We ran r2SCAN on CdHgSe4Zn2 (Pm, no. 6) and found that its E_f is -0.6 eV per atom. We ran vdW-DF3-opt2 on Cu4Pd5 (I4/mmm, no. 139) (remark: doubtful: it includes the strain energy of another functional's geometry) and found that its E_f is -0.1 eV per atom.